Calculated properties

At the r2SCAN meta-GGA level, tetragonal Nb2In in I4/mmm shows a N(E) within ~0.4 eV of EF of 0.807 states/eV per atom.
At the HSE06 hybrid DFT level, the (010) face of monoclinic PbSnSSe in Cm (film thickness 6.3 Å) shows an ionization potential of 5.1 eV.